monoclinic ZrHfO<sub>4</sub> in Pc, #7, H–O defect pair (H<sub>i</sub>–O<sub>i</sub>), polar orthorhombic phase, Hf and Zr in alternate (001) planes, charge -3, C1 symmetry, local vibrational mode: the 2nd highest of 4
functional: r²SCAN
harmonic frequency: 1238 cm⁻¹
ω<sub>harm</sub> (96-site cell, 1 k-point): 1263 cm⁻¹
harmonic LVM frequency ω after D-for-H substitution at the defect: 899 cm⁻¹

amorphous Ta2O5 with 4.7 OH per nm², reaction O-H* + HfCpCl3 → O-Hf(C5H5)Cl2* + HCl (HfCpCl3 = trichloro(cyclopentadienyl)hafnium), 1.27 nm² cell, gas at 10 Pa
functional: transition-state theory on ωB97M-V//r²SCAN+rVV10
remark: r2SCAN+rVV10 missed its lab check on sticking probabilities; one patch of a glass that a learned potential made; other bonds change too; the slab has a lower form; with estimated vibrations
log10 of the backward rate constant (s⁻¹) at 250 °C: 9.4
log10 of the reaction probability at 250 °C: 0.0

the gas-phase dissociative electron attachment e⁻ + CH2NHMe → CH2=NH + CH3⁻, parent molecule: methylaminomethyl radical
functional: ωB97M-V//ωB97X-D3(BJ)
remark: not checked against measurements
thermodynamic threshold (T = 0 K): 0.83 eV

gas-phase reaction NiCl2(PMe3)2 → NiCl2(PMe3) + PMe3
functional: CCSD(T)//PBE0-D3(BJ)
remark: a ground state's spin is unsure; a large T1 diagnostic
bond dissociation enthalpy at 298 K: 171.2 kJ/mol

Ru in P63/mmc, Os on Ru's site
functional: LAK + defect scattering theory
remark: spin-orbit coupling would change it
direction-averaged residual resistivity per atomic percent in the dilute limit: 0.150 μΩ cm per at.%

the aqueous cleavage of the Si-N bond of SiF3-N(SiH3)2 (a cluster model of silicon nitride) by F⁻ with NH4⁺, 3 further explicit waters, etchant at 1 mol/L, its parts already together, associative path
functional: ωB97M-V/C-PCM//B3LYP-D4
remark: this method missed its lab check; no saddle was found, so a constrained structure stands in for it; in ωB97M-V/SMD it lies below a neighboring minimum, so is no barrier from that side
Gibbs free energy of the first transition state (Si-F bond formation) relative to the separated reactants at 25 °C: 33.6 kJ/mol

diamond cubic Si, substitutional Fe, charge 0, spin 2, about Cs symmetry, nucleus: Fe with 4 Si at 2.39 to 2.44 Å, part of the defect and with the most spin
functional: DD-PBE0 on HSE06 geometries
remark: transition-metal guests' couplings missed their lab check; the orbital term is left out, and may be large
isotropic component of the ⁵⁷Fe A tensor: -4.49 MHz
⁵⁷Fe dipolar hyperfine parameter A<sub>dip</sub> (A∥ = A<sub>iso</sub> + 2A_dip): -1.16 MHz

the aqueous equilibrium [Co(C2H7O7P2)(H2O)4]⁺ ⇌ [Co(C2H6O7P2)(H2O)4] + H⁺, ligand, in any protonation state: 1-hydroxyethane-1,1-diphosphonate
functional: PBE0-D3(BJ)/SMD//B3LYP-D4 with 12 explicit outer waters
remark: the same calculation in ωB97M-V/SMD missed its lab check; the method's mean absolute error on like measurements is 2.2 log units
pK_a at 25 °C: -1.2

bare Cu(111), RuO4 adsorbed on a full inhibitor layer of pivalic acid (bound by tBuCOOH → C5H9O2* + ½ H2; 3.4 per nm²), less one molecule per cell,, 1.48 nm² cell
functional: transition-state theory on rev-vdW-DF2//r²SCAN+rVV10
remark: not checked against measurements; the inhibitors move aside, over an unknown barrier; with estimated vibrations
Arrhenius parameter E<sub>a</sub> of molecular desorption at 250 °C: 3.03 eV
log10 k<sub>des</sub> (k<sub>des</sub> in s⁻¹) for desorption of the intact molecule at 150 °C: -19.1
log10 k<sub>des</sub> (k<sub>des</sub> in s⁻¹) for desorption of the intact molecule at 250 °C: -12.1
log10 k<sub>des</sub> (k<sub>des</sub> in s⁻¹) for desorption of the intact molecule at 350 °C: -7.5

unsupported (210) nanosheet of 5 cation layers taken from cubic rock-salt MgO (Fm-3m), bare
functional: r²SCAN+rVV10
remark: not checked against measurements
surface stress component parallel to the 4.19 Å lattice vector (positive = tensile): 5.43 N/m
transverse surface stress (90° to the 4.19 Å cell axis, tensile > 0): -1.32 N/m
magnitude of the surface shear stress along the 4.19 Å cell edge: 0.00 N/m

gas-phase ion-pair formation e⁻ + SiMe(OMe)3 → SiMe(OMe)2⁺ + OCH3⁻ + e⁻
functional: B2GP-PLYP-D3(BJ)//ωB97X-D3(BJ)
remark: not checked against measurements
thermodynamic threshold (T = 0 K): 9.59 eV

amorphous In-Ga oxide (In:Ga = 1:1), O atom (bonded to 3 Ga; 2.93 Å from the defect) at an O vacancy (charge +2; the missing O was bonded to 1 In and 2 Ga; nearest metals Ga at 2.3 Å, Ga at 2.3 Å, Ga at 2.6 Å, Ga at 2.8 Å and In at 3.1 Å)
functional: r²SCAN
remark: not checked against measurements; a learned potential made the glass; without the cell's charged background, about 0.2 eV higher per unit of positive charge; with the core hole its sign may differ
O 1s binding energy shift in the initial-state approximation, relative to the O mean in the pristine film: 0.91 eV
defect-induced initial-state shift in the O 1s binding energy of the same atom: 0.24 eV

Nd-doped polar orthorhombic HfO<sub>2</sub> (Pca2₁) with Nd on 6.25% of cation sites and charge-compensating vacancies on 1.56% of O sites, stress-free, one quasi-random Hf30Nd2O63 cell, uniform polarization reversal through the tetragonal structure
functional: LDA
remark: not checked against measurements; the tetragonal structure is distorted
barrier height for polarization switching: 49.6 meV per formula unit
reaction energy of polarization switching, E<sub>final</sub> − E<sub>initial</sub>, without dopant rearrangement: 32.4 meV per formula unit
spontaneous polarization P<sub>s</sub> (half the switched charge along c): 51.0 μC/cm2

the gas-phase dissociative electron attachment e⁻ + Ru(allyl)Br(CO)3 → Ru(allyl)(CO)3⁻ + Br
functional: B2GP-PLYP-D3(BJ)//ωB97X-D3(BJ)
remark: not checked against measurements
thermodynamic threshold (T = 0 K): 0.67 eV

elementary step HCl* → Cl* + H* on O/Mo(110) (O precoverage 10.7 nm⁻²), 1.12 nm² cell
functional: harmonic transition-state theory on optB88-vdW//rev-vdW-DF2
remark: the same calculation in rev-vdW-DF2 missed its lab check on clean surfaces' barriers; the layer rearranges into a lower form than its reference; the layer has a lower arrangement that the search missed; the saddle is mainly another motion than the bond's breaking
lg(k<sub>rev</sub>/s⁻¹) at 300 °C, site-normalised, unit coverages: -3.0

gas-phase dissociative ionization e⁻ + BMe(OH)2 → B(OH)2 + CH3⁺ + 2 e⁻
functional: PBE0-D3(BJ)//ωB97X-D3(BJ)
remark: not checked against measurements
thermodynamic threshold (T = 0 K): 14.36 eV

hydroxylated anatase TiO<sub>2</sub>(001) at a terminal OH coverage of 4.7 nm⁻², O atom (in C9H21O6Ti; bonded to C and O; accepting an H bond from O) of the adsorbed product of the step O-Ti(OiPr)3* + O3 → O-Ti(OiPr)2(OCMe2-OOOH)* (earlier: Ti(OiPr)4 binds at O-H and loses OiPr as iPrOH), coverage 0.78 per nm²
functional: r²SCAN ΔSCF on r²SCAN+rVV10 geometries
remark: not checked against measurements; the real surface's full reconstruction is left out; the product may have lower forms
ΔE<sub>B</sub>(O 1s) relative to O-bound O in O<sub>3</sub> gas: -3.53 eV
O 1s initial-state shift vs O bound to O in gaseous O<sub>3</sub>: -1.01 eV
ΔBE_final-state(O 1s) relative to O bonded to O in O<sub>3</sub>(g): -2.52 eV

wz-Al<sub>0.75</sub>Sc<sub>0.25</sub>N with a cation-site Ga concentration of 16.7%, (0001) film at -1% biaxial strain, one quasi-random Al28Sc12Ga8N48 cell, lowest unconstrained path found for polarization reversal in 48 formula units
functional: HSE06 on r²SCAN+rVV10 geometries
theoretical VBM–CBM gap (at the transition state): 4.2 eV

hafnon (HfSiO<sub>4</sub>), F substituting for O, charge 0, spin 1/2, about Cs symmetry, nucleus: O with 1 Si at 1.64 Å and 2 Hf at 2.10 to 2.29 Å, 2.85 Å from the atom with the most spin, mean of 2 alike
functional: HSE
remark: this charge is never the stable one
principal component of A(¹⁷O) with the smallest absolute value: -36.6 MHz
intermediate-magnitude principal value of the ¹⁷O hyperfine tensor: -36.7 MHz
¹⁷O principal hyperfine coupling constant (largest in magnitude): -67.6 MHz
core correction A<sub>1c</sub> to the ¹⁷O Fermi-contact hyperfine coupling: 7.77 MHz

gaseous ZnCl2(py), name: dichloro(pyridine)zinc
functional: B2GP-PLYP-D3(BJ)//ωB97X-D3(BJ)
remark: not checked against measurements
vertical ionisation energy (VIE): 10.40 eV
adiabatic ionization energy: 9.51 eV
vertical EA: 0.46 eV
EA (adiabatic): 0.96 eV
VDE (anion): 1.25 eV

ionizing collision of an electron with a free WO<sub>2</sub>Cl<sub>2</sub> molecule producing WO<sub>2</sub>Cl + Cl⁺ + 2e
functional: r²SCAN-D4//ωB97X-D3(BJ)
remark: not checked against measurements
thermodynamic threshold (T = 0 K): 17.76 eV

gas-phase reaction WF2(OH)4 → WF(OH)4 + F
functional: CCSD(T)//PBE0-D3(BJ)
bond dissociation enthalpy at 298 K: 445.2 kJ/mol

formation of AlCl2* and CH3CH(CH3)O* from Al(CH3CH(CH3)O)Cl2* on the Al-terminated γ-TiAl(110) slab
functional: RPBE//rev-vdW-DF2
E<sub>a</sub> from the adsorbed reactant: 0.89 eV
apparent activation barrier, referenced to the gas-phase reactant: -0.59 eV

reaction Mo(N(CH3)2)3* → Mo(N(CH3)2)2* + N(CH3)2* on Si-terminated tetragonal MoSi2(112)
functional: optB88-vdW//rev-vdW-DF2
remark: this method puts whole depositions too far uphill
reaction energy for separately adsorbed reactants and products: -0.99 eV

the gas-phase reaction MoCl5 + Si(OH)(OSiH3)3 → Mo(OH)Cl4 + SiCl(OSiH3)3, second reactant: a molecular model of a lone silanol; surface modeled: silica
functional: PW6B95-D3(BJ)//ωB97X-D3(BJ)
remark: not checked against measurements
Δ<sub>r</sub>H(298 K): 9.4 kJ/mol

TiN(100) (clean surface), reaction Ru(EtCp)(dmpd) → Ru(EtCp)* + dmpd* (Ru(EtCp)(dmpd) = (2,4-dimethylpentadienyl)(ethylcyclopentadienyl)ruthenium) at a full inhibitor layer of aniline (bound by aniline → C6H6N* + ½ H2; 4.5 per nm²), less one molecule per cell,, 1.78 nm² cell, gas at 10 Pa
functional: transition-state theory on optB88-vdW//r²SCAN+rVV10
remark: not checked against measurements; a structure isn't fully relaxed; from a constrained structure, not a true saddle; its electronic state is in doubt; the inhibitors move aside, over an unknown barrier; with estimated vibrations
Arrhenius parameter E<sub>a</sub> for the rate constant from the adsorbed state at 250 °C: 4.17 eV
log10 of the forward rate constant from the adsorbed state (s⁻¹) at 250 °C: -26.6

otherwise hydrogen-terminated silicon (001)-(2×1) with one germanium atom just below the adsorption site, reaction SiH2Cl2(g) → SiH2Cl* + Cl* (dissociative adsorption) at the two atoms of one dimer (bare Si and bare Si), 2.36 nm² cell
functional: ωB97M-V//r²SCAN+rVV10
remark: not checked against measurements
adsorption energy before reaction (negative if bound): -0.54 eV
E<sub>rxn</sub> (product vs. separated reactants): -2.51 eV

first transition state in the aqueous cleavage of the Si-O bond of Si(OSiH3)2(NH2)-OSiH3 (a cluster model of silicon oxynitride) by F⁻, 3 further explicit waters, etchant at 1 mol/L, associative path; at this point: Si-F forms
functional: B3LYP-D4/C-PCM
d(Si–O) for the bond to the leaving group: 1.648 angstrom
absolute value of the imaginary frequency: 112 cm⁻¹
length of the forming Si–F bond: 2.220 angstrom
angle of the bond being formed to the leaving-group bond: 82 °

the gas-phase reaction Hf(CH3O)3Cp + Si(OH)2(OSiH3)2 → Hf(OSi(OH)(OSiH3)2)(CH3O)3 + CpH, second reactant: a molecular model of a geminal silanol; surface modeled: silica
functional: PW6B95-D3(BJ)//ωB97X-D3(BJ)
remark: not checked against measurements
Δ<sub>r</sub>H(298 K): -21.4 kJ/mol

amorphous MoO3 with 4.1 OH per nm² (a model of molybdenum's native oxide), carrying the product of Mo(CO)6 → Mo(CO)5* + CO, reaction Mo(CO)5* + H2 → Mo(CO)5(H2) (which leaves the surface), 1.46 nm² cell, gas at 10 Pa
functional: transition-state theory on rev-vdW-DF2//r²SCAN+rVV10
remark: not checked against measurements; from a constrained structure, not a true saddle; one patch of a glass that a learned potential made; the precursor's own reaction is doubtful; with estimated vibrations
log10(r<sub>net</sub> / s⁻¹) per site at 150 °C, competing reactions neglected: -4.2
log10(r<sub>net</sub> / s⁻¹) per site at 250 °C, competing reactions neglected: -2.7
log10(r<sub>net</sub> / s⁻¹) per site at 350 °C, competing reactions neglected: -1.6
log10(r<sub>net</sub> / s⁻¹) per site at 450 °C, competing reactions neglected: -0.8

gaseous PCl(SMe), name: chloro(methanethiolato)phosphorus
functional: ωB97M-V//ωB97X-D3(BJ)
remark: not checked against measurements
adiabatic ionization energy: 7.42 eV

wz-AlN with a cation-site Gd concentration of 8.33%, (0001) film at -2% biaxial strain, one quasi-random Al44Gd4N48 cell
functional: r²SCAN
remark: not checked against measurements
lattice parameter a: 3.109 angstrom
unit-cell edge c: 5.109 angstrom